Simulation summary

[r2SCAN meta-GGA] YHfSbO6 (P-31c): volume = 13 A^3/atom